Simulation summary

Compound  Symmetry  System  Method  Remark  Result
amorphous In-Ga-Zn oxide (In:Ga:Zn = 2:1:3)  -  O atom (neighbours Zn at 1.94 Å (which has 4 O), Zn at 1.94 Å (5 O), Zn at 2.10 Å (4 O), In at 2.19 Å (6 O)), defect-free, quenched sample 6, 1 eV broadening, energy scale calibrated to ZnO's measured peak  r2SCAN with half a core hole  such values missed their lab check; a learned potential made the glass  oxygen K-edge XAS onset (0.25 Mb cross-section threshold) 531.70 eV; centroid energy of the O K-edge absorption spectrum between 528 and 548 eV 539.00 eV; oxygen K-edge absorption peak energy (1st of 4 peaks) 533.9 eV; energy position of oxygen K-edge XANES peak 2 of 4 536.8 eV; energy of the 3rd of 4 peaks in the O K-edge XAS spectrum 538.3 eV; energy position of peak 4 of 4 in the O K-edge X-ray absorption near-edge structure 543.4 eV
AlN (aluminium nitride)  -  Pt-on-Al substitution, charge +2, spin 1/2, about Cs symmetry, nucleus: N with 4 Al at 1.86 to 1.91 Å, 4.78 Å from the atom with the most spin, mean of 2 alike  r2SCAN on HSE06 geometries  in a test radical the isotropic part was over 25% off the all-electron value  ¹⁴N Fermi contact hyperfine constant 3.26 MHz; ¹⁴N anisotropic hyperfine constant b (A∥ = a + 2b) 1.21 MHz
a single Sb adatom on Nb(110)  -  -  transition-state theory on r2SCAN+rVV10  this method missed its lab check on barriers  adatom hop rate per path along the easy diffusion direction at 25 °C 760000 s⁻¹; adatom hop rate per path along the easy diffusion direction at 100 °C 1.4e+07 s⁻¹; adatom hop rate per path along the easy diffusion direction at 250 °C 4.1e+08 s⁻¹; adatom hop rate per path along the easy diffusion direction at 400 °C 2.6e+09 s⁻¹
the gas-phase ligand exchange WBr5 + SiH2Cl2 → WHBr4 + SiHBrCl2  -  -  ωB97X-D3(BJ)  -  Δ_rS(298 K, 1 bar) 15.2 J/(mol K); ZPE contribution to the enthalpy of reaction 0.8 kJ/mol
HCOOH* → COOH* + H* on Ir(111) already carrying 2.9 × 10¹⁴ CH2CHCH2/cm²  -  slab area 1.03 × 10⁻¹⁴ cm² per cell  harmonic transition-state theory on optB88-vdW//rev-vdW-DF2  the same calculation in rev-vdW-DF2 missed its lab check on clean surfaces' barriers  base-10 logarithm of the forward reaction rate constant in s⁻¹ at 200 °C 3.8; base-10 logarithm of the forward reaction rate constant in s⁻¹ at 300 °C 5.2; base-10 logarithm of the forward reaction rate constant in s⁻¹ at 400 °C 6.2; log10 of the reverse reaction rate per site in s⁻¹ at unit coverages and 300 °C 0.0
Ru2Al3  I4/mmm  Si diffusing by the vacancy mechanism, starting from an Si_Ru–V_Ru pair, whose minimum-energy arrangement puts Si on the Al sublattice  optB86b-vdW on r2SCAN geometries  not checked against measurements; may not be converged with the cell's size; the host rearranges differently round the pair and the lone vacancy  impurity–vacancy binding energy (positive if attractive) 1.11 eV
hydrogenated a-SiC containing 42 atom % H (Si40C44H60 supercell)  -  reaction Si-C + HCl → Si-Cl + H-C of one molecule with one Si-C bond, at one 1.9 Å bond picked for a low transition state, with the attacked Si bonded to 4 C, and the leaving C to 4 Si at angles of 84°, 104° and 136° to the bond, at the transition state  r2SCAN+rVV10  the glass is a bond-switching model; the highest of 2 saddles  Bader charge on the attacked Si atom 2.67 e; Bader charge on the leaving C atom -2.08 e; q_Bader(Cl of the molecule) -0.71 e; Bader charge on the transferred H atom 0.01 e
amorphous indium gallium zinc oxide with an atomic ratio of In:Ga:Zn = 2:1:2  -  O atom (neighbours Ga at 1.93 Å (which has 4 O), Ga at 1.93 Å (4 O), Zn at 2.00 Å (4 O), Zn at 2.05 Å (2 O); 2.86 Å from the defect) at an O vacancy with one H 2.2 Å away (charge -1; as H on metal; the missing O was bonded to 2 In and 1 Zn; the metals nearest to the vacant site are Zn at 1.7 Å, In at 2.0 Å, In at 2.4 Å, Zn at 2.9 Å and Ga at 3.5 Å)  r²SCAN  not checked against measurements; a learned potential made the glass; metals trap two of the electrons, and in HSE06 such forms are almost never as stable as charge +1; without the cell's charged background, about 0.2 eV higher per unit of positive charge; with the core hole its sign may differ  O 1s binding energy shift in the initial-state approximation, relative to the O mean in the pristine film 0.99 eV; initial-state O 1s core-level shift (CLS) from the same atom's binding energy in the pristine structure 0.52 eV
a single Al adatom at an A step (with a square microfacet) of Pd(111)  -  -  RPBE  the adatom is metastable, as it's lower once it enters or rearranges the surface; the slab's magnetism may be an artefact  energy at the lower step edge relative to the terrace -1.009 eV
amorphous indium gallium zinc oxide with an atomic ratio of In:Ga:Zn = 2:1:1  -  O atom (neighbours Ga at 1.89 Å (which has 5 O), In at 2.14 Å (6 O), In at 2.18 Å (6 O), In at 2.48 Å (6 O)), no defects, quench #8, broadening = 1 eV, energy calibrated to expt. ZnO peak  r2SCAN with half a core hole  not checked against measurements; a learned potential made the glass  O K-edge absorption intensity at the top of peak 1 of 3 (as a cross section) 0.92 Mb; peak absorption cross section at the oxygen K edge (2nd peak out of 3) 1.01 Mb; absolute height of the 3rd of 3 oxygen K-edge absorption peaks 1.03 Mb
reaction Cu(P(CH3)3)(Cp)* → Cu(Cp)* + P(CH3)3* on Al-terminated θ-CuAl2(001) precovered with 3.3 (Cp) per nm²  -  slab area 1.83 × 10⁻¹⁴ cm² per cell  optB88-vdW//rev-vdW-DF2  the same calculation in rev-vdW-DF2 missed its lab check on clean surfaces' barriers; the barrier may be far too high, as the path may not begin at the reactant's lowest pose; the layer rearranges into a higher form than its reference, and a lower one may exist; the search may have missed a lower arrangement of the layer  activation barrier relative to the adsorbed reactant 1.13 eV; energy of the activated complex relative to the reactant in the gas phase 0.14 eV
gaseous Mg(iPr-amd)  -  name: (N,N'-diisopropylacetamidinato)magnesium  binary-encounter-Bethe (BEB) theory on G0W0 levels//ωB97X-D3(BJ)  not checked against measurements  total ionization cross section at an incident electron energy of 8 eV 0.833 Å²; total ionization cross section at an incident electron energy of 10 eV 1.90 Å²; total ionization cross section at an incident electron energy of 12 eV 3.16 Å²; total ionization cross section at an incident electron energy of 15 eV 6.33 Å²; total ionization cross section at an incident electron energy of 20 eV 13.0 Å²; total ionization cross section at an incident electron energy of 30 eV 22.4 Å²
amorphous Al2O3 bearing 7.2 OH groups per square nanometer  -  C atom (in a molecule with no bond to the surface; bonded to 3 H and Si; one of 3 alike) of intact adsorbed SiMe3(NEt2), adsorbed at a surface density of 0.90 × 10¹⁴ per cm²  r2SCAN ΔSCF on r2SCAN+rVV10 geometries  its lab check passed, but had no case like this; one small patch, and a learned potential made the glass; the surface is metastable, as it has a lower form  binding energy E_b of the carbon 1s level with respect to the vacuum level of the surface without adsorbates (calibrated to one measured line) 289.22 eV
SiH2I* on Cl-precovered Ni-terminated δ-Ni2Si(100) (cell axes ordered b < a < c, 5.7 Cl per nm²)  -  slab area 1.05 × 10⁻¹⁴ cm² per cell  optB88-vdW//rev-vdW-DF2  the same calculation in rev-vdW-DF2 missed its lab check on clean surfaces  ΔE_form with SiH4, HI and H2 gases as the energy reference -2.43 eV
reaction Ru(PhEt)(chd)(g) + 35/6 O3(g) → Ru(s) + C6H6(g) + 8 CO2(g) + 9/2 H2(g) + 3/2 H2O(g)  -  PhEt: ethylbenzene, chd: 1,3-cyclohexadiene  RPBE//rev-vdW-DF2  this method missed its lab check, putting depositions too far uphill  ΔE_rxn (electronic) -43.67 eV; Gibbs reaction energy at 200 °C, all gases at 1 bar each -49.40 eV; Gibbs reaction energy at 300 °C, all gases at 1 bar each -50.47 eV; Gibbs reaction energy at 400 °C, all gases at 1 bar each -51.54 eV
the aqueous conversion of [SbBr(OH)2(H2O)] (seesaw, singlet) to [SbBr(OH)2(H2O)2] (square pyramidal, singlet)  -  balanced by liquid water  ωB97M-V/SMD//B3LYP-D4 with no outer waters  not checked against measurements  standard Gibbs free energy change at 25 °C 10.9 kJ/mol
gallium zinc oxide (amorphous, 1 Ga per 2 Zn)  -  O atom (neighbours Zn at 1.94 Å (which has 3 O), Ga at 1.95 Å (4 O), Zn at 2.02 Å (4 O), Zn at 2.14 Å (5 O); 3.47 Å from the defect) at an O vacancy (charge +2; the missing O was bonded to 1 Ga and 3 Zn; nearest metals Zn at 2.3 Å, Zn at 2.4 Å, Zn at 2.7 Å, Ga at 3.0 Å and Ga at 3.5 Å), 1 eV broadening, energies calibrated against the measured ZnO peak  r2SCAN with a full core hole  such values missed their lab check; a learned potential made the glass  oxygen K-edge XAS onset (0.25 Mb cross-section threshold) 532.29 eV; centroid energy of the O K-edge absorption spectrum between 528 and 548 eV 538.60 eV; oxygen K-edge absorption peak energy (1st of 4 peaks) 533.8 eV; energy position of oxygen K-edge XANES peak 2 of 4 536.2 eV; energy of the 3rd of 4 peaks in the O K-edge XAS spectrum 538.1 eV; energy position of peak 4 of 4 in the O K-edge X-ray absorption near-edge structure 546.0 eV
indium gallium oxide (amorphous, 2 In per 1 Ga)  -  O atom (neighbours Ga at 1.81 Å (which has 4 O), In at 2.05 Å (6 O), In at 2.08 Å (6 O); 3.52 Å from the defect) at an O vacancy (charge +2; the missing O was bonded to 2 In and 1 Ga; nearest metals Ga at 1.9 Å, In at 2.5 Å, In at 2.8 Å, In at 3.2 Å and In at 3.6 Å)  HSE06 on r2SCAN geometries  such values missed their lab check; a learned potential made the glass; includes a lasting rearrangement of the glass  ¹⁷O quadrupolar coupling constant C_Q 4.81 MHz; electric field gradient asymmetry parameter 0.15
wurtzite ZnO  P63mc  Ag on Zn's site next to S on O's site, in its lowest form at each charge  HSE06  not checked against measurements  minimum eigenvalue of the elastic dipole tensor P(q = +3), electron chemical potential at the VBM (positive for a defect that expands the host) 21.2 eV; middle of the three eigenvalues of the elastic dipole P, charge state q = +3, Fermi level pinned at the VBM, P > 0 for expansion 26.7 eV; highest principal component of the elastic dipole tensor, P_max (charge state +3, Fermi level at the valence band maximum, positive for expansion of the host) 32.5 eV
ligand-exchange pathway from GaF3 + Ga(CH3)3 to Ga(CH3)F2 + Ga(CH3)2F in the gas phase  -  -  CCSD(T)//ωB97X-D3(BJ)  not checked against measurements  ΔH_r(T = 298 K) -68.5 kJ/mol
(2×1) Si(001) with H termination everywhere else  -  band of the rock of SiH3 bonded to Ge (2 modes per cell) at the reacting site after the step SiH4(g) → SiH3* + H* (at the two atoms of one dimer (bare Ge and bare Ge)), computational cell 2.4 nm² in area  r2SCAN+rVV10  not checked against measurements; the product may have lower forms  surface-normal component of the infrared intensity per cell 0.8 km/mol
amorphous In-Ga-Zn oxide (In:Ga:Zn = 5:1:6)  -  O atom (bonded to 3 In and 1 Ga; to 3 In without the defect; 2.64 Å from the defect) at an O vacancy holding one H (charge -1; as H on metal; the missing O was bonded to 3 In and 1 Ga; nearest metals In at 2.2 Å, In at 2.6 Å, Ga at 2.7 Å, In at 2.8 Å and In at 3.3 Å)  HSE06 on r2SCAN geometries  such values missed their lab check; a learned potential made the glass; it may ionize in a larger cell; metals trap two of the electrons, and in HSE06 such forms are almost never as stable as charge +1  ¹⁷O quadrupolar coupling constant C_Q 2.61 MHz
outward diffusion of F at the Mo(111) surface  -  1.9 F atoms/nm², from its most stable site 2.15 to 4.3 Å deep to that up to 2.15 Å deep  r2SCAN+rVV10 + harmonic transition-state theory on rescaled rev-vdW-DF2 geometries and vibrations  not checked against measurements  rate constant at 200 °C expressed as log₁₀(k/s⁻¹) 9.1; rate constant at 300 °C expressed as log₁₀(k/s⁻¹) 9.8; rate constant at 400 °C expressed as log₁₀(k/s⁻¹) 10.3
aqueous cleavage of the Si-O bond of Si(OH)2-O in the ring Si(OH)2O(SiH2O)2 (a cluster model of strained SiO2) by HF with H3PO4  -  extra explicit H2O: 3, etchant: 1 mol/L, preassociated, mechanism: associative  LC-ωPBE-D3(BJ)/SMD//B3LYP-D4  this method missed its lab check  activation free energy at 25 °C (largest rise from the reactants or any earlier minimum) 52.1 kJ/mol; log10 of the Eyring rate constant per bond (s⁻¹) at 25 °C and 1 M preassociated etchant 3.7
3C-carborundum  F-43m  interstitial Si, 3C polytype, charge +3, spin 1/2, about C3v symmetry, nucleus: Si with 4 C at 1.81 to 2.00 Å and 1 Si at 2.38 Å, 2.38 Å from the atom with the most spin, mean of 3 alike  DD-PBE0 on HSE06 geometries  the cell is far too small for this state  integrated spin magnetization in the atom's Voronoi volume 0.015 electrons
wurtzite GaN  P63mc  Pt on Ga's site, charge +2, spin 1/2, about Cs symmetry, nucleus: Ga with 4 N at 1.93 to 2.02 Å, 3.27 Å from the atom with the most spin, mean of 2 alike  PBEsol on HSE06 geometries  -  C_Q(⁶⁹Ga) 22.3 MHz; integrated spin magnetization in the atom's Voronoi volume 0.005 electrons
an extra Sn atom in amorphous Si4O5N2  -  charge 0, mean over cells  DD-PBE0 on r2SCAN geometries  not checked against measurements; a learned potential made the glass; a lower path may be missing  migration energy barrier to a distance of 10 Å, referenced to the lowest site 3.75 eV
reaction AlH(N(CH3)3)* → Al(N(CH3)3)* + H* on Al/Cu-terminated η2-CuAl(001) (axes b < c < a)  -  -  r2SCAN+rVV10//rev-vdW-DF2  this method puts whole depositions too far uphill  reaction energy relative to isolated adsorbed species, without coadsorbate interactions 0.34 eV
InP  F-43m  Si on P's site at the In core of the 30° Shockley partial, Burgers vector 1/6⟨112⟩, line along ⟨110⟩, glide plane (111), core structure: glide set, with its core atoms paired along the line, one defect per 16.7 Å of line  r²SCAN  -  shortest bond length of Si at the dislocation core in the +1 charge state 2.49 Å; Löwdin atomic charge of Si at the dislocation core (defect charge state +1) -0.30 e; core-centre distance of the minimum-energy site, charge +1 2.2 Å; percentage excess in Voronoi volume, in the pristine core, at its preferred site in charge state +1 0.0 %
organosilicate glass (SiCOH) with CH2 as a quarter of its bridges (modelled as Si32C16O48H32)  -  reaction Si-C + H2S → Si-SH + H-C of one molecule with one Si-C bond, mean over 3 typical bonds  PBE0-D3(BJ) on r2SCAN+rVV10 geometries  barely checked against measurements; the glass is a bond-switching model; probably about 0.2 eV too low, to judge by coupled cluster on molecules  barrier height ΔE‡ relative to the infinitely separated molecule and glass 2.45 eV; E_act with respect to the molecule's most favorable state next to the bond 3.00 eV
Si3H8(ads) → SiH3SiH2SiH2(ads) + H(ads) on Si-terminated IrSi(011), axes b < a < c, at an Cl precoverage of 8.9 nm⁻²  -  slab area 1.57 × 10⁻¹⁴ cm² per cell  r2SCAN+rVV10//rev-vdW-DF2  not checked against measurements  reaction energy relative to isolated adsorbed species, without coadsorbate interactions -1.78 eV
amorphous phase of CaMgSi2O6  -  reaction Ca-O + H2 → Ca-H + H-O of one molecule with one Ca-O bond, at one 2.24 Å bond picked for a low transition state, with the attacked Ca bonded to 5 O, and the leaving O to 1 Si, 1 Mg and 1 Ca at angles of 99° and 107° to the bond  PBE0-D3(BJ) on r2SCAN+rVV10 geometries  a learned potential made the glass  computed HOMO–LUMO gap at Γ of the initial molecule-free cell 6.59 eV; computed HOMO–LUMO gap of the reactant-complex cell at Γ 6.67 eV